Calculated properties

crystal, case, theory, remark, log10(k_des/s⁻¹) at 200 °C, log10(k_des/s⁻¹) at 300 °C, log10(k_des/s⁻¹) at 400 °C
PF3 on Co/Si-terminated CoSi2(110), -, detailed balance with unit sticking on optB88-vdW//rev-vdW-DF2, the same calculation in rev-vdW-DF2 missed its lab check on binding energies, 1.9, 4.4, 6.2
SiH2Cl2(ads) on Mo(111), -, detailed balance with unit sticking on r²SCAN+rVV10//rev-vdW-DF2, "the same calculation in rev-vdW-DF2 missed its lab check on binding energies; some starts fell apart, so it may be short-lived", -7.4, -3.2, -0.4
Al(CH3CH(CH2)CH3)2(Me-amd) adsorbed on Al/Co-terminated CoAl(110), "Me-amd: N,N'-dimethylacetamidinate", detailed balance with unit sticking on r²SCAN+rVV10//rev-vdW-DF2, the same calculation in rev-vdW-DF2 missed its lab check on binding energies; the program warned about an electronic state; the slab's lower magnetic state isn't used, -4.0, 0.5, 3.6
CH2CHCHCH2(ads) on Ru(0001), -, detailed balance with unit sticking on RPBE//rev-vdW-DF2, the same calculation in rev-vdW-DF2 missed its lab check on binding energies, 7.2, 9.1, 10.4
CH2CCH2 adsorbed on Al/Ir-terminated IrAl(110), -, detailed balance with unit sticking on rev-vdW-DF2, this method missed its lab check on binding energies, -0.6, 2.6, 4.8
Ni(dmap)2 adsorbed on Ni(111), dmap: 1-dimethylamino-2-propoxide, detailed balance with unit sticking on r²SCAN+rVV10//rev-vdW-DF2, the same calculation in rev-vdW-DF2 missed its lab check on binding energies, -13.4, -7.9, -4.1
adsorbed PH3 on Ni–Si-terminated NiSi(010) (lattice constants ordered b < a < c), -, detailed balance with unit sticking on RPBE//rev-vdW-DF2, the same calculation in rev-vdW-DF2 missed its lab check on binding energies, 11.2, 12.0, 12.4
CH3CH2CH3(ads) on the mixed Si–Ti termination of C54-TiSi2(131) (unit cell edges a < b < c), -, detailed balance with unit sticking on optB88-vdW//rev-vdW-DF2, the same calculation in rev-vdW-DF2 missed its lab check on binding energies, 8.5, 9.7, 10.5
"Mo2N(001) slab (β phase, Mo/N termination) with H2 adsorbed", -, detailed balance with unit sticking on RPBE//rev-vdW-DF2, the same calculation in rev-vdW-DF2 missed its lab check on binding energies, 12.3, 12.7, 13.0
AlH2(EtCp) adsorbed on Al-terminated RuAl(100), -, detailed balance with unit sticking on optB88-vdW//rev-vdW-DF2, the same calculation in rev-vdW-DF2 missed its lab check on binding energies, -8.7, -3.9, -0.6
CH2CO(ads) on Pt(111), -, detailed balance with unit sticking on r²SCAN+rVV10//rev-vdW-DF2, the same calculation in rev-vdW-DF2 missed its lab check on binding energies, -4.3, -0.6, 2.0
SiCl3N(C(CH3)(NCH(CH3)2))(CH(CH3)2) adsorbed on the mixed Co/Si termination of CoSi(100), -, detailed balance with unit sticking on rev-vdW-DF2, "this method missed its lab check on binding energies; a lower, chelated state may have been missed", 9.6, 11.2, 12.2